Simulation summary

## clean Ru(0001) surface, surface Ru atom (bonded to 9 Ru, and to N of the adsorbate; 0.1 Å above the adsorbate-free surface's top heavy atom; one of 3 alike) beside reacted W(NtBu)2(NMe2)2 (split into C10H24N3W (on Ru) and C2H6N (on Ru)), coverage 0.63 per nm²
r2SCAN+rVV10 results
remark: other products may be lower
minimum Ru–Ru bond length: 2.64 Å
longest Ru–Ru bond length: 2.89 Å
substrate–adsorbate bond distance d(Ru–N): 2.09 Å